First-principles data

- PtNiCu2 (space group Pmm2), (110) surface, 6.3 Å film: GGA-PBEsol DOS within ~0.2 eV of E_F 1.339 states/eV per atom
- TiTaSi4 (space group Amm2), (010) surface, 3.6 Å film: GGA-PBE DOS within ~0.2 eV of E_F 1.009 states/eV per atom
- Ni2Ga3 (space group P-3m1, No. 164): GGA-PBEsol DOS within ~0.2 eV of E_F 0.295 states/eV per atom
- NbWMo (space group Fmm2), (010) surface, 6.8 Å film: GGA-PBEsol DOS within ~0.2 eV of E_F 1.145 states/eV per atom
- rock-salt AlAs (space group Fm-3m), (001) surface, 15.9 Å film: PBE+D3(BJ) DOS within ~0.2 eV of E_F 0.465 states/eV per atom
- Cu3Bi2 (space group P-3m1, No. 164), two-dimensional structure, 1 layer: WC (remark: doubtful) DOS within ~0.2 eV of E_F 0.346 states/eV per atom
- D03 Fe3Ga(110), 8.0 Å film: PW91 DOS within ~0.2 eV of E_F 0.918 states/eV per atom, spin polarization near E_F -42.20 %, maximum local spin moment 2.442 Bohr magnetons
- WMo2 (space group Fmmm), (001) surface, 6.7 Å film: DFT-LDA DOS within ~0.2 eV of E_F 0.946 states/eV per atom
- NiBiP (space group Pca21), (100) surface, 12.0 Å film: GGA-PBEsol DOS within ~0.2 eV of E_F 0.392 states/eV per atom
- AgCdIn(110) (space group Fmmm, No. 69), 4.7 Å film: DFT-LDA (remark: doubtful) DOS within ~0.2 eV of E_F 0.304 states/eV per atom
- GeIn2Te4 (space group R3m), sheet, 1 layer: r2SCAN+rVV10 DOS within ~0.2 eV of E_F 0.218 states/eV per atom
- CoPd2Ni3(010) (space group Amm2, No. 38), 7.5 Å film: GGA-PBE DOS within ~0.2 eV of E_F 1.504 states/eV per atom, spin polarization near E_F -81.89 %, maximum local spin moment 2.050 Bohr magnetons
- anti-NiAs-type NbN(11-20), 6.0 Å film: r2SCAN+D3(BJ) DOS within ~0.2 eV of E_F 0.552 states/eV per atom
- MnS2(001) (space group Pa-3, No. 205), 8.3 Å film: GGA-PBE DOS within ~0.2 eV of E_F 0.531 states/eV per atom, spin polarization near E_F -69.77 %, maximum local spin moment 2.940 Bohr magnetons
- ordered In0.8Ga0.2Sb (space group R3m, No. 160): PBE+D3(BJ) (remark: doubtful) DOS within ~0.2 eV of E_F 0.032 states/eV per atom
- Ni2AuSn(001) (space group Cmcm, No. 63), 8.6 Å film: GGA-PBE DOS within ~0.2 eV of E_F 0.691 states/eV per atom